Simulation summary

- monoclinic RbPtAuS2 (C2/m): r2SCAN+rVV10 formation energy from the elements -0.72 eV/atom
- tetragonal YCoN2 (I-42d): r²SCAN formation energy from the elements -0.66 eV/atom
- tetragonal MnAuCl5 (I4): r2SCAN+U formation energy from the elements -0.77 eV/atom
- monoclinic LiMgMoF6 (Cm): r2SCAN+U formation energy from the elements -3.14 eV/atom
- rhombohedral Zr2Cu3Be14 (R32): r²SCAN formation energy from the elements -0.23 eV/atom
- cubic Pt3Al3Si4 (Im-3m): GGA-PBE formation energy from the elements -0.57 eV/atom
- monoclinic Nd4Te3S4 (C2/m): GGA-PBE formation energy from the elements -1.71 eV/atom
- Ti2VMo (F-43m): GGA-PBE formation energy from the elements 0.01 eV/atom